Task: estimate the PBE0 result for Ba1 Bi1 Na1 O6 Ti1 (F4̄3m, No. 216) (under an applied pressure of 12 GPa).
Answer: calculated band gap 3.3 eV

Task: estimate the rSCAN result for Cd2 F6 Hg1 (P3̄m1, No. 164).
Answer: calculated band gap 2.5 eV

Task: estimate the SevenNet-0 (machine-learned potential) result for O6 Ru1 Sr2 Zr1 (P4/mmm, No. 123) (remark: without LO-TO splitting).
Answer: top optical phonon 688 cm-1

Q: What does PET-OMat-S (machine-learned potential) give for ordered Sn₁.₅Si₁.₅C (P3m1, No. 156)?
A: The lowest optical phonon at the zone centre (negative if imaginary) is -28.51 cm⁻¹.